Simulation summary

compound  space group  case  functional  remark  result
Co11Ir2  R-3m, no. 166  -  r2SCAN  -  enthalpy of formation 0.06 eV atom⁻¹
BaSrCdMoO6  R-3  (0001) surface, against: GaAs  HSE06, as a correction to r2SCAN+rVV10  about 1.2 eV more on a face of like energy  ionisation potential at the HSE06 level 5.64 eV; electron affinity (EA) from the HSE06 hybrid functional 1.87 eV
MgMn3Mo4O16  Cm, no. 8  -  r2SCAN+U  -  maximum magnetic moment on an individual atom 4.15 Bohr magnetons; J_s 0.00 T; E(lowest non-FM order) − E(FM) -3 meV per magnetic atom
ZnPtV2O8  C2/m, no. 12  (001) surface, on: cation  r2SCAN+U  -  H2O adsorption energy at a metal or metalloid cation site -1.77 eV; NH3 adsorption energy at a metal or metalloid cation site -2.16 eV; ΔΔE_ads(H2O − NH3) at a metal/metalloid ion site 0.39 eV
Al3F11  P2_1/c, no. 14  -  r2SCAN  -  self-trapping energy of the hole polaron 0.92 eV; hole polaron level depth (ε_pol − E_VBM) 1.98 eV
In2SiO4F2  Pnma  -  an optimally tuned hybrid (PBE-based, with a spin-orbit correction)  -  calculated difference between the minimum direct gap and the fundamental gap with the optimally tuned hybrid functional 0.29 eV
Li2BaGeTe4  I-42m, no. 121  -  HSE06+D3  -  enthalpy of formation -1.02 eV atom⁻¹
Mg4HfRh6As6  Im-3m, no. 229  -  r2SCAN  -  theoretical density 8.04 g/cm^3; E_coh 4.38 eV atom⁻¹; density of states at the Fermi level 0.274 per eV per atom